{"formula": "Ge2STe(010) surface", "sg": "Cm", "case": "17.9 Å thick film", "xc": "PBE", "electron affinity χ [eV]": 4.0}
{"formula": "In8Se4Te3S", "case": "isolated sheet", "xc": "HSE06", "remark": "doubtful", "electron affinity χ [eV]": 4.0}